DFT results

Crystal, Symmetry, System, Functional, Remark, Result
indium gallium aluminum arsenide (In₂GaAl₂As₅), No. 119, using the In₂GaAl₂P₅ cell parameters, GGA-PBEsol, doubtful, ⟨ε_∞⟩ 11.02; n_∞ (orientational average) 3.320
LiAgRuH6, P-6m2, on the lattice of LiInRuH6, HSE, -, theoretical energy band gap 0.00 eV
Ca3AsBrCl2, P4/mmm, -, GGA-PBEsol, doubtful, optical anisotropy Δn (n_e − n_o) -0.063
MoN₂ (molybdenum dinitride), No. 187, at p = 10 GPa, GGA-PBEsol, without LO-TO splitting, maximum zone-center phonon frequency (no LO-TO splitting) 1153 cm⁻¹